Calculated properties

r2SCAN+rVV10 predicts that Ba2Zn2I (R-3m) has a plasma frequency of 2.65 eV, a rms Fermi velocity of 3.67 ×10⁵ m/s, a resistivity times mean free path of 30.7 ×10⁻¹⁶ Ω m², a lowest plasma frequency of 0.71 eV, a highest plasma frequency of 3.21 eV and a resistivity times mean free path along best axis of 21.6 ×10⁻¹⁶ Ω m².
r2SCAN+rVV10 predicts that ILa2Zn2 (R-3m, #166) has a plasma frequency of 1.06 eV, a rms Fermi velocity of 2.12 ×10⁵ m/s, a resistivity times mean free path of 98.1 ×10⁻¹⁶ Ω m², a lowest plasma frequency of 0.71 eV, a highest plasma frequency of 1.20 eV and a resistivity times mean free path along best axis of 79.7 ×10⁻¹⁶ Ω m².
r2SCAN gives AgBa4Sr3 (P4/mmm, #123) a plasma frequency of 1.49 eV, a rms Fermi velocity of 3.00 ×10⁵ m/s, a resistivity times mean free path of 73.4 ×10⁻¹⁶ Ω m², a lowest plasma frequency of 0.38 eV, a highest plasma frequency of 1.80 eV and a resistivity times mean free path along best axis of 50.2 ×10⁻¹⁶ Ω m².
r2SCAN gives Ga2MgSr2 (P4/mbm, #127) a plasma frequency of 3.69 eV, a rms Fermi velocity of 4.64 ×10⁵ m/s, a resistivity times mean free path of 18.0 ×10⁻¹⁶ Ω m², a lowest plasma frequency of 3.06 eV, a highest plasma frequency of 3.96 eV and a resistivity times mean free path along best axis of 16.6 ×10⁻¹⁶ Ω m².